First-principles data

| Crystal | Space group | System | Theory | Result | lab value |
|---|---|---|---|---|---|
| (010)-oriented Fe₄Pd₃Ni surface | C2/m | slab thickness = 5.4 Å | HSE06 | calculated band gap 0.0 eV | - |
| wurtzite beryllium oxide | P6₃mc | Rh_Be defect, 1 of 18 replaced | r2SCANh | calculated widest gap near the Fermi level 3.101 eV; calculated gap between filled and empty levels 3.101 eV; net spin moment of the cell 3 μB; largest spin moment on one atom 2.157 μB | undoped BeO (P63mc): band gap 10.5 eV |
| (0001)-oriented strontium arsenide surface | P3̄m1 | slab thickness = 20.2 Å | HSE06 | calculated smallest direct gap 1.676 eV | - |
| Cu₂CrS₄ | I4̄2m | nanosheet, N = 3 layers | HSE06 | calculated band gap 1.2 eV | - |